Simulation summary

formula; symmetry; functional; formation energy [eV/atom]; measured
Be4B; P4/nmm; RPBE; -0.01; formation enthalpy -18.8 kcal/mol (298 K)
Ni2NbSn; Fm-3m; AM05; -0.25; -
Ba2GdInSe5; Cmc2_1; PBE+D3; -1.68; -
empressite (AgTe); -; HSEsol; -0.11; -